## Ti₃MnSr₄O₁₂ (space group Im-3m, #229)
r²SCAN results
theoretical band gap: 2.2 eV